Simulation summary

InGaZnO<sub>4</sub> (amorphous), O atom (neighbours Ga at 1.88 Å (which has 4 O), Zn at 2.04 Å (4 O), In at 2.11 Å (5 O), Zn at 2.37 Å (4 O); 2.05 Å from the defect) at an O vacancy (charge +2; the missing O was bonded to 2 In and 2 Zn; nearest metals Zn at 2.1 Å, In at 2.3 Å, In at 2.4 Å, Zn at 2.6 Å and Ga at 3.2 Å) by r2SCAN with half a core hole (remark: such values missed their lab check; a learned potential made the glass) → shift of the onset of the O K-edge absorption (relative to the same atom without the defect) -0.35 eV, shift of the centroid of the O K-edge absorption (relative to the same atom without the defect) -0.51 eV
amorphous SiO<sub>2</sub> at a coverage of 4.1 OH/nm² after conversion of one O-H* site to O-Mo(NᵗBu)₂(NMe₂)* by Mo(NᵗBu)₂(NMe₂)₂ with release of HNMe₂, reaction Mo(NtBu)2(NMe2)* + H2 → MoH(NtBu)2* + HNMe2, 1.45 nm² surface unit cell, gas-phase pressure of 10 Pa by transition-state theory on optB88-vdW//r2SCAN+rVV10 (remark: not checked against measurements; one patch of a glass that a learned potential made; the slab has a lower form) → Arrhenius activation energy of the reaction from the adsorbed state (250 °C) 1.28 eV, log10 of the rate constant of the reaction from the adsorbed state in s⁻¹ (250 °C) -2.1, log10 of the reverse rate constant in s⁻¹ (250 °C) 2.2, Arrhenius activation energy of desorption of the gaseous product (250 °C) 0.91 eV, log10 of the rate constant of desorption of the gaseous product in s⁻¹ (250 °C) 8.7, log10 of the reaction probability per collision (250 °C) -14.5